Simulation summary

Calculations on an unsupported nanowire of diameter 2.11 nm with its axis along [111], made of Mo (molybdenum) (Im3̄m) (61 atoms per repeat) with PBEsol on rescaled r²SCAN geometries (remark: not checked against measurements) yield an excess energy with respect to bulk at 0 K of 0.601 eV atom⁻¹ and a (E − E_bulk)/A at 0 K (A the nominal surface area) of 3.29 J/m2.

Calculations on an interstitial Ag atom in monoclinic hafnium oxide (in its lowest form at each charge) with HSE06 (remark: not checked against measurements) yield a relaxation volume for q = +2, EF at the VBM of 11.7 Å3 and a trace of the relaxation volume tensor for q = +2, EF at the CBM of 11.8 Å3.